Calculated properties

Crystal	Case	Method	Remark	Result
4-layer stack of InSe in AbbA BccB CbbC BccB stacking	bottom-up stacking notation, uppercase anions	optB86b-vdW	not checked against measurements	interlayer gap d between layers 1 and 2 from the bottom, measured between facing atomic planes 3.010 Å; interlayer gap d between layers 2 and 3 from the bottom, measured between facing atomic planes 3.073 Å; interlayer gap d between layers 3 and 4 from the bottom, measured between facing atomic planes 3.077 Å
a 5-layer stack of WSe2 in AbA CaC AbA CaC AcA stacking	sites lettered from the bottom, anions in capitals	LDA	not checked against measurements	interlayer gap d between layers 1 and 2 from the bottom, measured between facing atomic planes 3.083 Å; interlayer gap d between layers 2 and 3 from the bottom, measured between facing atomic planes 3.089 Å; interlayer gap d between layers 3 and 4 from the bottom, measured between facing atomic planes 3.089 Å; interlayer gap d between layers 4 and 5 from the bottom, measured between facing atomic planes 3.065 Å
a 3-layer stack of H-MoTe2 in AbA BcB CbC stacking	sites lettered from the bottom, anions in capitals	r2SCAN+rVV10	-	interlayer gap d between layers 1 and 2 from the bottom, measured between facing atomic planes 3.569 Å; interlayer gap d between layers 2 and 3 from the bottom, measured between facing atomic planes 3.527 Å
4-monolayer-thick MoS$_2$ film stacked AbA/BcB/CbC/AcA from bottom to top	bottom-up stacking notation, uppercase anions	LDA	not checked against measurements	interlayer gap d between layers 1 and 2 from the bottom, measured between facing atomic planes 2.893 Å; interlayer gap d between layers 2 and 3 from the bottom, measured between facing atomic planes 2.929 Å; interlayer gap d between layers 3 and 4 from the bottom, measured between facing atomic planes 2.893 Å